DFT results

SiH2(NMe2)2 adsorbed on TiN(111), with a full layer of NH in the places of the next N, undissociated, 1.08 molecules/nm² / r2SCAN+rVV10 (remark: an idealized termination) / deformation energy of the surface: 0.03 eV / E_def(adsorbate): 0.08 eV / interaction term of the adsorption energy, with adsorbate and surface in their deformed geometries: -0.63 eV / nonlocal dispersion contribution to the adsorption energy: -0.44 eV
molybdenum in place of an tungsten atom in amorphous W2C, site-averaged / DFT-r2SCAN (remark: not checked against measurements; a learned potential made the glass) / E_sub (vs. bulk Mo and bulk W): -0.31 eV
pristine (110) facet of W, ordered monolayer of the sulfonic acid C4H10O3S (R-SO3H → RSO3* + ½ H2, R = butyl), 3.54 molecules/nm², 1 per cell / optB88-vdW on rev-vdW-DF2 geometries (remark: not checked against measurements) / per-molecule reaction energy ΔEr (from the uncoated surface and gaseous reactant, ΔEr < 0 favorable): -2.85 eV
wurtzite ZnO (space group P63mc, no. 186), Va_Zn–H_i, charge 0, spin 1/2, about C1 symmetry, nucleus: Zn with 4 O at 1.93 to 2.01 Å, 2.01 Å from the atom with the most spin / DFT-HSE06 (remark: the isotropic part lacks core polarization) / smallest-magnitude principal value of the ⁶⁷Zn hyperfine tensor: -13.8 MHz / intermediate-magnitude principal value of the ⁶⁷Zn hyperfine tensor: -20.5 MHz / ⁶⁷Zn HFC tensor eigenvalue of greatest magnitude: -21.1 MHz